Simulation summary

Cu1 S1 Se1 (#10) was studied in r2SCAN, where its nearest-neighbour spacing d(S–S) equals 2.04 Å, its nearest-neighbour spacing d(Se–Se) equals 2.31 Å and its shortest Cu–Se distance equals 2.48 Å.
Cl6 Cs2 Hg2 U1 (#12) was studied in r2SCAN+rVV10, where its shortest U–Cl distance equals 2.63 Å, its shortest Hg–Cl distance equals 3.32 Å and its shortest Cs–Cl distance equals 3.47 Å.
CsRb3Hg4Br12 (R32) was studied in r2SCAN+rVV10, where its shortest Hg–Br distance equals 2.54 Å, its shortest Rb–Br distance equals 3.34 Å and its shortest Cs–Br distance equals 3.64 Å.
Within r2SCAN, As2 Co1 La1 (#65) is found to have a shortest Co–As distance of 2.35 Å, a nearest-neighbour spacing d(As–As) of 2.60 Å and a shortest La–As distance of 3.13 Å.
Within r2SCAN+rVV10, C17H14ClNO2 (P-1) is found to have a shortest C–H distance of 1.08 Å, a shortest C–N distance of 1.29 Å, a nearest-neighbour spacing d(C–C) of 1.37 Å, a shortest C–O distance of 1.37 Å, a shortest O–N distance of 1.40 Å and a shortest C–Cl distance of 1.74 Å.
Within r2SCAN, Al1 Co1 Pd1 Ti1 (#216) is found to have a shortest Co–Al distance of 2.62 Å, a shortest Ti–Co distance of 2.62 Å and a shortest Ti–Pd distance of 2.62 Å.
Within r2SCAN, Ga6 Pd1 Y1 (#123) is found to have a nearest-neighbour spacing d(Ga–Ga) of 2.37 Å, a shortest Pd–Ga distance of 2.55 Å and a shortest Y–Ga distance of 3.25 Å.
Within r2SCAN, Ni1 P1 Y1 (#194) is found to have a shortest Ni–P distance of 2.23 Å and a shortest Y–Ni distance of 2.96 Å.
Ba4Co6F19 (C2) was studied in r2SCAN+U, where its shortest Co–F distance equals 2.01 Å and its shortest Ba–F distance equals 2.65 Å.
Al5 Fe1 Ti1 (#123) was studied in r2SCAN, where its shortest Fe–Al distance equals 2.42 Å, its nearest-neighbour spacing d(Al–Al) equals 2.64 Å and its shortest Ti–Al distance equals 2.82 Å.
Within r2SCAN+U+rVV10, Br6 Cd1 Cs2 Mn1 (#166) is found to have a shortest Mn–Br distance of 2.67 Å, a shortest Cd–Br distance of 2.74 Å and a shortest Cs–Br distance of 3.83 Å.
FeZr3F15 (R-3c) was studied in r2SCAN+U, where its shortest Fe–F distance equals 1.96 Å and its shortest Zr–F distance equals 2.07 Å.
Mg2Pd8Sn (C2/m) was studied in r2SCAN, where its shortest Mg–Pd distance equals 2.67 Å, its shortest Pd–Sn distance equals 2.71 Å and its nearest-neighbour spacing d(Pd–Pd) equals 2.74 Å.
Ag1 Ga1 Mg1 (#187) was studied in r2SCAN, where its shortest Ag–Ga distance equals 2.60 Å and its shortest Mg–Ag distance equals 3.02 Å.
Within r2SCAN, Sr2Mg15Zn2 (R-3m) is found to have a nearest-neighbour spacing d(Zn–Zn) of 2.75 Å, a nearest-neighbour spacing d(Mg–Mg) of 2.97 Å and a shortest Sr–Zn distance of 3.67 Å.
La1 S2 Y1 (#160) was studied in r2SCAN, where its shortest Y–S distance equals 2.71 Å and its shortest La–S distance equals 2.91 Å.